crystal  space group  case  method  lattice constant a [Å]  lattice constant c [Å]  density [g/cm³]  mean distance to the nearest neighbour [Å]  shortest distance from Pd to its first shell of neighbours [Å]  longest distance from Pd to its first shell of neighbours [Å]
Sr2Pd5Cd5  P-6m2  +1.2% biaxial strain in the (0001) plane  PBE  5.818  9.171  7.841  2.888  2.760  3.005